DFT results

Co-Au-Ni compound Co3AuNi4 [No. 8] / PET-OMat-S (machine-learned potential) / bulk modulus K 181 GPa
LaInTeSe [No. 6], on the lattice of LaAlTeSe / M06-HF (remark: doubtful: a control may not isolate what it is meant to, or may not be quite as described) / calculated minimum vertical band gap 4.910 eV
C5FeO5 [No. 15], at 1 GPa / r2SCAN+D3(BJ) (remark: doubtful) / reciprocal of the direction-averaged inverse hole effective mass 5.704 mₑ
Ti-Cu-Al compound Ti2Cu3Al [No. 65] / DFT-HSE06 / net spin moment 0.35 Bohr magnetons per atom
Fe-Bi compound FeBi2 [No. 140], spins up-down-up-down / DFT (LDA) (remark: doubtful) / energy referenced to the calculation started from parallel spins 204.2 meV per Fe atom
Lu-Pd-Au compound LuPd3Au [No. 2] / DFT-r2SCAN / cell volume per atom 17.0 Å^3/atom
indium bismuth selenide (InBi4Se7) [No. 164], +2% biaxial strain in the (0001) plane / HISS+SOC / calculated Eg 0.00 eV
Al2BNP2 [No. 8] / DFT-r2SCAN / cell volume per atom 13.9 Å^3/atom